First-principles data

| crystal | space group | case | method | result |
|---|---|---|---|---|
| HfMoN2 | P-6m2 | Zr substituting for Hf, 1 in 9 | r²SCAN | cell length a 2.949 angstrom; c-axis lattice parameter 5.806 angstrom; average of the 6 shortest interatomic distances from the doping site 2.333 angstrom; change in average atomic volume 0.251 % |
| ordered KCl0.5Br0.5 | No. 166 | - | HSE06@PBE | calculated Eg (direct) 6.035 eV |